DFT results

r²SCAN+rVV10 gives HgSnS (space group P21/m) an atomic volume of 27.4 Å3/atom.

DFT-r2SCAN predicts that Ca₄Ta₂O₉ (space group P3̄c1, trigonal) (at a temperature of 300 K) has a lattice thermal conductivity along the a axis of 4.8 W m⁻¹ K⁻¹, a κL along b of 4.8 W m⁻¹ K⁻¹ and a c-axis phonon thermal conductivity kph of 5.1 W m⁻¹ K⁻¹.